Calculated properties

Q: What does HSE06 + spin-orbit coupling give for Ba3Hf2S7 (barium hafnium sulfide) (I4/mmm, No. 139)?
A: The undoped carriers of each sign (900 K) is 1.3e+16 per cm³.

Task: estimate the r2SCAN + spin-orbit coupling result for Al2GeSe (I-42d, No. 122).
Answer: undoped carriers of each sign (900 K) 1.3e+16 per cm³

Task: estimate the HSE06 + spin-orbit coupling result for Ag2SnSiTe4 (Fmm2, No. 42).
Answer: undoped carriers of each sign (600 K) 3.1e+16 per cm³ and undoped carriers of each sign (900 K) 6.5e+17 per cm³

Task: estimate the HSE06 + spin-orbit coupling result for LaAsP4 (P21/m).
Answer: undoped carriers of each sign (300 K) 8.7e+13 per cm³, undoped carriers of each sign (600 K) 1.4e+17 per cm³ and undoped carriers of each sign (900 K) 2.1e+18 per cm³

Task: estimate the HSE06 + spin-orbit coupling result for HfPdSi (hafnium palladium silicide) (Pnma, No. 62).
Answer: undoped carriers of each sign (300 K) 9.9e+19 per cm³, undoped carriers of each sign (600 K) 1.4e+20 per cm³ and undoped carriers of each sign (900 K) 2.2e+20 per cm³

Q: What does HSE06 + spin-orbit coupling give for SrCaSn (Pnma)?
A: The undoped carriers of each sign (300 K) is 4.2e+13 per cm³, the undoped carriers of each sign (600 K) is 7.2e+16 per cm³ and the undoped carriers of each sign (900 K) is 1.4e+18 per cm³.

Task: estimate the r2SCAN + spin-orbit coupling result for Ba3SrSi2 (Pmc21) (remark: The undoped crystal's own electrons and holes change the coefficient by 10 μV/K or more up to 10¹⁹ per cm³ at 600 K and up to 10²⁰ at 900 K, and the second set's often at heavier doping and lower temperature too. Those values, of which some even have their sign reversed, hang on the gap, and on giving electrons and holes the same relaxation time. r2SCAN usually makes a gap too narrow. HSE06 gives these bands a gap of 0.60 eV).
Answer: undoped carriers of each sign (300 K) 5.5e+15 per cm³, undoped carriers of each sign (600 K) 1.1e+18 per cm³ and undoped carriers of each sign (900 K) 1.1e+19 per cm³

Q: What does HSE06 + spin-orbit coupling give for SnIrS (tin iridium sulfide) (P2_1/c, No. 14)?
A: The undoped carriers of each sign (600 K) is 5.1e+16 per cm³ and the undoped carriers of each sign (900 K) is 1.1e+18 per cm³.

Task: estimate the HSE06 + spin-orbit coupling result for YInSe2 (R-3m).
Answer: undoped carriers of each sign (900 K) 7.2e+16 per cm³

Task: estimate the HSE06 + spin-orbit coupling result for SrCaZnBi2 (Cmc21).
Answer: undoped carriers of each sign (300 K) 2.1e+19 per cm³, undoped carriers of each sign (600 K) 3.2e+19 per cm³ and undoped carriers of each sign (900 K) 4.7e+19 per cm³

Q: What does HSE06 + spin-orbit coupling give for SrCuNb2O6F (I-4m2, No. 119)?
A: The undoped carriers of each sign (900 K) is 1.9e+17 per cm³.

Q: What does HSE06 + spin-orbit coupling give for BaSrAuP (F-43m)?
A: The undoped carriers of each sign (600 K) is 1.5e+16 per cm³ and the undoped carriers of each sign (900 K) is 5.5e+17 per cm³.

Task: estimate the HSE06 + spin-orbit coupling result for TlLuS2 (thallium lutetium sulfide) (R-3m, No. 166).
Answer: undoped carriers of each sign (900 K) 3.5e+15 per cm³

Task: estimate the HSE06 result for Tb2MgGe2 (terbium magnesium germanide) (P4/mbm, No. 127).
Answer: undoped carriers of each sign (300 K) 1e+21 per cm³, undoped carriers of each sign (600 K) 1.1e+21 per cm³ and undoped carriers of each sign (900 K) 1.1e+21 per cm³

Task: estimate the HSE06 + spin-orbit coupling result for CdZnSe2 (P-4m2).
Answer: undoped carriers of each sign (900 K) 4.3e+14 per cm³

Task: estimate the HSE06 + spin-orbit coupling result for LaPdSb (lanthanum palladium antimonide) (P6_3/mmc, No. 194).
Answer: undoped carriers of each sign (300 K) 1.7e+20 per cm³, undoped carriers of each sign (600 K) 2.3e+20 per cm³ and undoped carriers of each sign (900 K) 3e+20 per cm³

Task: estimate the r2SCAN + spin-orbit coupling result for Mg3In2Se6 (magnesium indium selenide) (R3, No. 146).
Answer: undoped carriers of each sign (900 K) 4.9e+15 per cm³

Q: What does r2SCAN + spin-orbit coupling give for Al2BiAs (aluminum bismuth arsenide) (I-42d, No. 122) (remark: The undoped crystal's own electrons and holes change the coefficient by 10 μV/K or more up to 10¹⁸ per cm³ at 900 K, and the second set's often at heavier doping and lower temperature too. Those values hang on the gap, and on giving electrons and holes the same relaxation time. r2SCAN usually makes a gap too narrow. HSE06 gives these bands a gap of 1.08 eV)?
A: The undoped carriers of each sign (600 K) is 2.9e+15 per cm³ and the undoped carriers of each sign (900 K) is 1.6e+17 per cm³.

Task: estimate the r2SCAN + spin-orbit coupling result for HfZrSeS5 (Pm, No. 6) (remark: The undoped crystal's own electrons and holes change the coefficient by 10 μV/K or more up to 10¹⁸ per cm³ at 900 K, and the second set's often at heavier doping and lower temperature too. Those values hang on the gap, and on giving electrons and holes the same relaxation time. r2SCAN usually makes a gap too narrow. HSE06 gives these bands a gap of 1.76 eV).
Answer: undoped carriers of each sign (600 K) 9.1e+14 per cm³ and undoped carriers of each sign (900 K) 1.1e+17 per cm³

Task: estimate the r2SCAN + spin-orbit coupling result for hP12-WB2 (P63/mmc) (remark: The undoped crystal's own electrons and holes change the coefficient by 10 μV/K or more up to 10²¹ per cm³ at 300 K, up to 10²¹ at 600 K and up to 10²¹ at 900 K, and the second set's often at heavier doping and lower temperature too. Those values, of which some even have their sign reversed, hang on the overlap, and on giving electrons and holes the same relaxation time. r2SCAN can close a real gap).
Answer: undoped carriers of each sign (300 K) 8.3e+21 per cm³, undoped carriers of each sign (600 K) 8.4e+21 per cm³ and undoped carriers of each sign (900 K) 8.4e+21 per cm³

Q: What does HSE06 give for TbSb (Fm-3m)?
A: The undoped carriers of each sign (300 K) is 4.2e+20 per cm³, the undoped carriers of each sign (600 K) is 4.3e+20 per cm³ and the undoped carriers of each sign (900 K) is 4.6e+20 per cm³.

Q: What does HSE06 + spin-orbit coupling give for AsSeS (P2_1, No. 4)?
A: The undoped carriers of each sign (900 K) is 1.8e+15 per cm³.

Q: What does HSE06 + spin-orbit coupling give for Ag2ZnGeTe4 (I-4, No. 82)?
A: The undoped carriers of each sign (600 K) is 1.6e+16 per cm³ and the undoped carriers of each sign (900 K) is 4.5e+17 per cm³.

Task: estimate the r2SCAN + spin-orbit coupling result for AuInSnS3 (gold indium tin sulfide) (Cmcm, No. 63) (remark: The undoped crystal's own electrons and holes change the coefficient by 10 μV/K or more up to 10¹⁸ per cm³ at 900 K, and the second set's often at heavier doping and lower temperature too. Those values hang on the gap, and on giving electrons and holes the same relaxation time. r2SCAN usually makes a gap too narrow. HSE06 gives these bands a gap of 1.26 eV).
Answer: undoped carriers of each sign (600 K) 1.3e+16 per cm³ and undoped carriers of each sign (900 K) 5e+17 per cm³